Calculated properties

[HSE06 ΔSCF on r2SCAN geometries] amorphous In-Ga-O with In:Ga = 1:2, metal with a share of the trapped electrons at interstitial H (charge -1; with two electrons trapped on metals) (remark: not checked against measurements; a learned potential made the glass; some sites may ionize in a larger cell; some sites aren't minima in HSE06; most sites include a lasting rearrangement of the glass; most sites are probably less stable than at charge +1): scatter (1σ) of the core-level In 3d binding-energy shift (over 40 sites where that is In) = 0.28 eV
[r2SCAN ΔSCF] amorphous In-Zn oxide (In:Zn = 1:5), metal with a share of the trapped electrons at an O vacancy holding one H (charge -1; with two electrons trapped on metals) (remark: not checked against measurements; a learned potential made the glass; most sites may ionize in a larger cell; some sites include a lasting rearrangement of the glass; most sites are probably less stable than at charge +1): scatter (1σ) of the core-level In 3d binding-energy shift (over 10 sites where that is In) = 0.13 eV, scatter (1σ) of the core-level Zn 2p binding-energy shift (over 22 sites where that is Zn) = 0.34 eV
[HSE06 ΔSCF on r2SCAN geometries] amorphous In-Ga-O with In:Ga = 3:1, nearest metal to an H on metal at an O vacancy holding one H (charge -1; with two electrons trapped on metals) (remark: not checked against measurements; a learned potential made the glass; most sites may ionize in a larger cell; some sites aren't minima in HSE06; most sites are probably less stable than at charge +1): scatter (1σ) of the core-level In 3d binding-energy shift (over 7 sites where that is In) = 0.39 eV
[r2SCAN ΔSCF] amorphous multicomponent oxide with In, Ga and Zn cations in a mole ratio of 5:1:3, nearest metal to an H on metal at interstitial H (charge -1) (remark: not checked against measurements; a learned potential made the glass; some sites include a lasting rearrangement of the glass; most sites probably have a lower form): scatter (1σ) of the core-level In 3d binding-energy shift (over 13 sites where that is In) = 0.19 eV, scatter (1σ) of the core-level Zn 2p binding-energy shift (over 11 sites where that is Zn) = 0.17 eV
[r2SCAN ΔSCF] amorphous multicomponent oxide with In, Ga and Zn cations in a mole ratio of 1:2:1, nearest metal to an H on metal at an O vacancy holding one H (charge -1; with two electrons trapped on metals) (remark: not checked against measurements; a learned potential made the glass; some sites may ionize in a larger cell; most sites are probably less stable than at charge +1): scatter (1σ) of the core-level In 3d binding-energy shift (over 4 sites where that is In) = 0.09 eV